Formula & Symmetry & System & experiment & Theory & Remark & Result \\
\hline
AlPd2Y3 & P4/mmm & - & - & DFT (r2SCAN) & - & electronic density of states near the Fermi level (within about 0.2 eV) 0.570 states/eV per atom \\
Ge2Ni3Ru3Si2 & Cm & (010) plane strained biaxially by +1%, remaining dimensions unchanged & - & DFT (r2SCAN) & - & electronic density of states near the Fermi level (within about 0.2 eV) 0.680 states/eV per atom; E_strain 3.163 meV/atom; mean biaxial stress (tension positive) 3.579 GPa \\
AgPtRu6 & P2/m & in the CoAgRu6 lattice & - & WC & - & electronic density of states near the Fermi level (within about 0.2 eV) 0.883 states/eV per atom \\
PdPtSi2 & P4mm & +1% [100] uniaxial strain & - & AM05 & - & electronic density of states near the Fermi level (within about 0.2 eV) 0.192 states/eV per atom; mean magnitude of the group velocity on the Fermi surface 7.238 10⁵ m/s; E_strain 0.450 meV/atom; σ_uniaxial (tensile > 0) 1.019 GPa \\
PdSn3 & Pmmn & +0.5% (001) biaxial strain & - & optB88-vdW & doubtful: the k-mesh, or the interpolation on it, may be too coarse & electronic density of states near the Fermi level (within about 0.2 eV) 0.466 states/eV per atom \\
Al4Co3Pt & P4/mmm & -0.75% [110] uniaxial strain & - & DFT (r2SCAN) & - & electronic density of states near the Fermi level (within about 0.2 eV) 0.279 states/eV per atom; E_strain 0.632 meV/atom; σ_uniaxial (tensile > 0) -2.164 GPa \\
iron (Fe) & Fm-3m & +1% [111] uniaxial strain & - & DFT-LDA & - & electronic density of states near the Fermi level (within about 0.2 eV) 1.621 states/eV per atom; mean magnitude of the group velocity on the Fermi surface 3.772 10⁵ m/s; spin polarisation of the electronic states near the Fermi level -6.19 % \\
EuPd4Sn4Sr & P4mm & - & - & DFT (r2SCAN) & doubtful & electronic density of states near the Fermi level (within about 0.2 eV) 0.770 states/eV per atom \\
AgAu3In2Sn3 & P3m1 & +6.75% [11-20]/[0001] shear strain & - & DFT-LDA & doubtful & electronic density of states near the Fermi level (within about 0.2 eV) 0.330 states/eV per atom \\
A15 Cr3Ir & - & - & - & DFT-LDA & - & electronic density of states near the Fermi level (within about 0.2 eV) 1.496 states/eV per atom \\
ZnSc2CSn & P4/mmm & - & - & BEEF-vdW & - & electronic density of states near the Fermi level (within about 0.2 eV) 0.208 states/eV per atom; Voigt–Reuss–Hill shear modulus 68.49 GPa; VRH Young's modulus 166.0 GPa; elastic tensor component C11 196.1 GPa; elastic tensor component C12 34.04 GPa; elastic tensor component C13 60.05 GPa \\
Zr5Tl & P-62m & - & - & r²SCAN-L & - & electronic density of states near the Fermi level (within about 0.2 eV) 0.846 states/eV per atom \\
MoCu3 & P63/mmc & on the lattice of MoCo3 & - & DFT (PBEsol) & - & electronic density of states near the Fermi level (within about 0.2 eV) 0.716 states/eV per atom \\
CoFe3Ni4 & P4/mmm & - & - & DFT (r2SCAN) & - & electronic density of states near the Fermi level (within about 0.2 eV) 0.608 states/eV per atom; spin polarisation of the electronic states near the Fermi level -53.92 %; largest local spin magnetic moment μ_spin 2.836 μ_B \\
Mn2Sn2Tm & I4/mmm & in the TmMn2Ge2 lattice & - & DFT (r2SCAN) & - & electronic density of states near the Fermi level (within about 0.2 eV) 0.996 states/eV per atom; spin polarisation of the electronic states near the Fermi level -48.29 %; largest local spin magnetic moment μ_spin 3.462 μ_B \\
Au2CoInPd & P3m1 & - & - & DFT (PBEsol) & - & electronic density of states near the Fermi level (within about 0.2 eV) 0.983 states/eV per atom; spin polarisation of the electronic states near the Fermi level -62.03 %; largest local spin magnetic moment μ_spin 1.442 μ_B \\
CoIrNb6 & I4/mmm & - & - & DFT (PBEsol) & - & electronic density of states near the Fermi level (within about 0.2 eV) 1.001 states/eV per atom \\
Ge2HfTa2 & P4/mbm & +2% [110] uniaxial strain & - & DFT (PBEsol) & - & electronic density of states near the Fermi level (within about 0.2 eV) 0.291 states/eV per atom; E_strain 5.054 meV/atom; σ_uniaxial (tensile > 0) 4.610 GPa \\
HfNb2NiSi4 & Pm & - & - & WC & - & electronic density of states near the Fermi level (within about 0.2 eV) 0.375 states/eV per atom \\
Ti2Co2Pd2GaAl & P-4m2 & on the lattice of Mn2Co2Pd2GaAl & - & hybrid DFT (HSE06) & - & electronic density of states near the Fermi level (within about 0.2 eV) 0.194 states/eV per atom; spin polarisation of the electronic states near the Fermi level 63.31 %; largest local spin magnetic moment μ_spin 1.863 μ_B \\
Nb2ZrSeTe5 & P3m1 & -1.2% biaxial strain in the (0001) plane & - & MGGAC & - & electronic density of states near the Fermi level (within about 0.2 eV) 0.592 states/eV per atom \\
CGaMo2 & P-6m2 & - & - & v2-sregTM & - & electronic density of states near the Fermi level (within about 0.2 eV) 0.587 states/eV per atom; mean magnitude of the group velocity on the Fermi surface 3.719 10⁵ m/s \\
PbSe4SnZn2 & Pmmm & in the PbZn2SnS4 lattice & - & hybrid DFT (HSE06) & - & electronic density of states near the Fermi level (within about 0.2 eV) 0.142 states/eV per atom \\
AuCoNb5V & Pmm2 & - & - & DFT-LDA & - & electronic density of states near the Fermi level (within about 0.2 eV) 1.253 states/eV per atom \\
Mn2Ni3 & R-3m & -1.2% biaxial strain in the (10-10) plane & - & SOGGA11 & doubtful: the run may have ended in a false, metastable or unconverged electronic or spin state & electronic density of states near the Fermi level (within about 0.2 eV) 1.891 states/eV per atom; largest local spin magnetic moment μ_spin 0.000 μ_B \\
Ir6MnMo & P-6m2 & - & - & hybrid DFT (HSE06) & not the ground state & electronic density of states near the Fermi level (within about 0.2 eV) 0.480 states/eV per atom; spin polarisation of the electronic states near the Fermi level 33.41 %; largest local spin magnetic moment μ_spin 4.025 μ_B \\
ordered In0.5Al0.5Sb & Cm & in the GaAlSb2 lattice & - & AM05 & doubtful: it relaxed to a cell whose proportions differ from the given one's by over 8% & electronic density of states near the Fermi level (within about 0.2 eV) 0.352 states/eV per atom; mean magnitude of the group velocity on the Fermi surface 10.21 10⁵ m/s \\
tungsten disulfide (WS2) & R-3m & - & WS2 (P63/mmc): Young's modulus = 302.4 GPa (monolayer) & r²SCAN+D3(BJ) & - & electronic density of states near the Fermi level (within about 0.2 eV) 0.380 states/eV per atom; mean magnitude of the group velocity on the Fermi surface 4.678 10⁵ m/s; Voigt–Reuss–Hill shear modulus 41.87 GPa; VRH Young's modulus 98.55 GPa; elastic tensor component C11 188.3 GPa; elastic tensor component C12 0.02 GPa \\
Na2Sc2As2O & I4/mmm & - & - & optB88-vdW & - & electronic density of states near the Fermi level (within about 0.2 eV) 0.103 states/eV per atom \\
MnNi5 & P-62m & - & - & DFT-LDA & - & electronic density of states near the Fermi level (within about 0.2 eV) 1.531 states/eV per atom; spin polarisation of the electronic states near the Fermi level -13.85 %; largest local spin magnetic moment μ_spin 2.643 μ_B \\
Ni2SiV & P2_1/m & at 20 GPa & - & AM05 & - & electronic density of states near the Fermi level (within about 0.2 eV) 0.647 states/eV per atom \\
Ge2Pd2PtSiTi3 & Amm2 & - & - & DFT (r2SCAN) & - & electronic density of states near the Fermi level (within about 0.2 eV) 0.489 states/eV per atom \\